Computed values

## half-Heusler PtScSb
PBEsol results
electron band mass: 1.14 m0

## tetragonal SnZnBeSiP4 [I-4]
MGGAC results
electron band mass: 0.33 m0

## MgHgSi2As4 [I-4]
PBEsol results
electron band mass: 0.07 m0

## rhombohedral AlGa3InP5 [R3m]
rev-vdW-DF2 results
electron band mass: 0.09 m0

## rhombohedral AuRb2Br [R-3m]
TPSS results
electron band mass: 0.44 m0

## orthorhombic Pt2CdZnMg2O8 [Imm2]
r2SCAN results
electron band mass: 0.47 m0

## orthorhombic HgGePAs [I2_12_12_1]
MGGAC results
electron band mass: 0.06 m0

## rhombohedral Ag3Cs3P2 [R-3m]
MVS results
remark: doubtful
electron band mass: 0.47 m0